First-principles data

Compound	Space group	Case	Theory	Density of states within about 0.4 eV of the Fermi energy [states/eV per atom]
HfTi2N3	P-3m1	Cl_N (next to 6 Ti), 1 out of 12	r2SCAN+rVV10+SOC	0.391